Simulation summary

compound	symmetry	theory	result
CaMgTl2	Fm-3m	r²SCAN	fraction of incident solar radiation absorbed by a flat surface 17 %; negative of the ratio of the real to the imaginary part of the permittivity at 555 nm 3.04; reflectance at 555 nm 84 %; daylight transmittance at a film thickness of 10 nm 50 %; polarised reflectance contrast ΔR at 555 nm 0 points; middle principal plasma frequency normalised by the highest 1
ullmannite-type PdSbSe	-	r²SCAN	fraction of incident solar radiation absorbed by a flat surface 47 %; daylight transmittance at a film thickness of 200 nm 0.0 %
Th2Zn17	R-3m	r²SCAN	fraction of incident solar radiation absorbed by a flat surface 33 %; negative of the ratio of the real to the imaginary part of the permittivity at 350 nm 0.48; reflectance at 350 nm 57 %; daylight transmittance at a film thickness of 10 nm 11 %; polarised reflectance contrast ΔR at 350 nm 3 points; middle principal plasma frequency normalised by the highest 0.89
Sc2MgGaC	P4/mmm	r²SCAN	fraction of incident solar radiation absorbed by a flat surface 50 %; negative of the ratio of the real to the imaginary part of the permittivity at 633 nm 0.00; reflectance at 633 nm 45 %
TiS	P63/mmc	r²SCAN+rVV10	fraction of incident solar radiation absorbed by a flat surface 41 %; negative of the ratio of the real to the imaginary part of the permittivity at 633 nm 0.20; reflectance at 633 nm 56 %
BaGaSi	P-6m2	r²SCAN	fraction of incident solar radiation absorbed by a flat surface 59 %; negative of the ratio of the real to the imaginary part of the permittivity at 532 nm 0.00; reflectance at 532 nm 42 %; daylight transmittance at a film thickness of 10 nm 30 %; polarised reflectance contrast ΔR at 532 nm 20 points
MgPtAl	P4/nmm	r²SCAN	fraction of incident solar radiation absorbed by a flat surface 24 %; negative of the ratio of the real to the imaginary part of the permittivity at 800 nm 1.32; reflectance at 800 nm 82 %; daylight transmittance at a film thickness of 10 nm 31 %; polarised reflectance contrast ΔR at 800 nm 2 points; middle principal plasma frequency normalised by the highest 1
MgCu3Al4Sn	I-4m2	r²SCAN	fraction of incident solar radiation absorbed by a flat surface 32 %; negative of the ratio of the real to the imaginary part of the permittivity at 800 nm 1.03; reflectance at 800 nm 69 %; daylight transmittance at a film thickness of 10 nm 24 %; polarised reflectance contrast ΔR at 800 nm 5 points; middle principal plasma frequency normalised by the highest 1